Computed values

At the r2SCAN+rVV10 level, As1 F6 Li1 (space group R3̄) shows a V/N of 11.0 Å^3/atom.
According to HSEsol, Dy3Al5O12 (space group Ia-3d) (remark: 4f moments left out) has a magnetic moment per atom of 0.00 μB per atom.